## LuThP<sub>2</sub> (P4/mmm)
DFT (r2SCAN) results
phonon-limited resistivity at 300 K along the most conductive direction (r2SCAN): 13.76 μΩ cm
maximum-to-minimum directional resistivity ratio from the r²SCAN functional: 1.06
phonon contribution to the resistivity at 77 K (Ziman formula, r2SCAN meta-GGA): 2.10 μΩ cm
temperature coefficient of the phonon-limited resistivity at 300 K in r2SCAN: 0.37 % per K
τ<sub>Drude</sub>(300 K): 15.6 fs
unscreened plasma frequency ω<sub>p</sub> from the r²SCAN functional: 4.72 eV

## dilithium acetylide (Immm)
DFT (r2SCAN) results
crystal density: 1.35 g/cm³
E<sub>hull</sub> (compound itself excluded from the hull): 11 meV atom⁻¹
cohesive energy (E<sub>coh</sub>): 4.67 eV atom⁻¹
experiment: density 1.3 g/cm³ (orthorhombic)